DFT results

crystal & case & method & remark & activation barrier from the adsorbed state [eV] \\
\hline
amorphous Al$_{2}$O$_{3}$ with 7.2×10¹⁴ OH/cm² & reaction O-H* + WF6 → O-WF5* + HF, lateral cell area: 1.11 nm² & ωB97M-V//r²SCAN+rVV10 & r2SCAN+rVV10 missed its lab check on barriers; a higher saddle may lie on the way; includes a surface proton's move; one patch of a glass that a learned potential made; other bonds change too; the slab has a lower form & 1.36 \\
pristine TiN(100) & reaction MoO2Cl2 → MoO2Cl* + Cl* at a full inhibitor layer of butylphosphonic acid (bound by BuPO3H2 → PC4H10O3* + ½ H2; 5.6 per nm²), less one molecule per cell,, lateral cell area: 1.78 nm² & r²SCAN+rVV10 & not checked against measurements; the adsorbed precursor is ionized, so this holds only at about one per cell & 0.86 \\